DFT-r2SCAN run on monoclinic MgAgF4 in #14, neutral O at an interstitial site (O_i), pure-element reservoirs, 24-atom supercell (remark: doubtful: it includes the strain energy of another functional's geometry) finished: defect formation energy = 2.33 eV
DFT-r2SCAN run on cubic V6PtGa in #200, Al substituting for Ga (Al_Ga), 1/4 substitution finished: lattice constant a = 4.771 Å, mean distance from the doped site to its 12 nearest neighbours = 2.666 Å, change in volume per atom = 0.135 %
DFT-PBEsol run on hexagonal Zr3FeAl3Si2 in #189, (10-10) surface, 11.4 Å thick layer finished: surface energy = 1.71 J/m²
r2SCAN+D3(BJ)-ATM run on orthorhombic MgRuAs in #62, neutral N at an interstitial site (N_i), supercell size: 24 atoms finished: density of states within about 0.4 eV of the Fermi level = 0.389 states/eV per atom
MACE-MPA-0 (machine-learned potential) run on tetragonal SrMg6AlIn in #99 finished: transverse speed of sound in a polycrystal = 2.429 km/s, elastic Debye temperature = 275.8 K
BEEF-vdW run on tetragonal Lu2Cu2In in #127, (101) surface, 9.8 Å thick layer finished: work function = 3.48 eV
DFT-PBEsol run on orthorhombic Ca8Bi3AsO2 in #38 finished: energy of formation = -1.62 eV per atom
HISS run on tetragonal Sc3Mo4 in #139, (100) surface, 6.3 Å thick layer finished: density of states within about 0.2 eV of the Fermi level = 0.892 states/eV per atom
DFT-PBEsol run on Ba2PtPdGa6 in R-3m, (11-20) surface, 9.8 Å film finished: theoretical band gap = 0.00 eV
HSE06+D3 run on orthorhombic Ga2Te5 in #36 finished: volume = 32.6 Å³ per atom
DFT-HSE06 run on monoclinic SrCa3Zn in #8 finished: density of states within about 0.2 eV of the Fermi level = 0.927 states/eV per atom
DFT-HSE06 run on zinc-blende BeSe in F-43m finished: theoretical band gap = 3.49 eV [experiment: band gap = 4.2 eV]
BEEF-vdW run on 211 MAX phase Nb2AlC, Sn substituting for Al (Sn_Al), 1/8 substitution (remark: doubtful: it includes the strain energy of another functional's geometry) finished: substitution energy = 0.43 eV
HISS run on rhombohedral CoOsF6 in #148, (11-20) surface, 10.4 Å thick layer finished: electron affinity = 6.16 eV
vdW-DF-C09 run on tetragonal ZrTi2Al5 in #139, Si substituting for Al (Si_Al) (next to 8 Al and 4 Zr), 1/25 substitution finished: density of states within about 0.4 eV of the Fermi level = 0.526 states/eV per atom
DFT-HSE06 run on orthorhombic Mo5B2P in #69, S substituting for P (S_P), 1/4 substitution finished: substitution energy = 1.61 eV